First-principles data

In adatom on Ag(111); r2SCAN+rVV10; shortest distance to an Ag atom at the transition state of the lowest-barrier hop 2.81 Å; perpendicular height at the transition state for the most favourable hop, referenced to the clean surface's highest atom 2.33 Å; Bader charge at the transition state for the most favourable hop 0.40 e; abs(m_s) of the adatom from Hirshfeld partitioning, saddle point of the lowest-barrier hop 0.00 μ_B